Computed values

MACE-MPA-0 (machine-learned potential) gives ScInO3 [#164] an E_f of -2.6 eV atom⁻¹.